* monoclinic HfO$_{2}$ [P2$_{1}$/c], F–F defect pair (F$_{O}$–F$_{O}$), charge -2, on the O site with 3 Hf at 2.04 to 2.14 Å, atom: Hf with 5 O at 2.06 to 2.66 Å and 1 F at 2.25 Å, 1.8 Å from the defect: PBEsol ΔSCF on r2SCAN geometries (remark: such values missed their lab check, which had only other elements; the frozen core may make Hf's shifts 10 to 20% too large) binding-energy shift of the Hf 4f photoemission peak from its position in the defect-free material -1.84 eV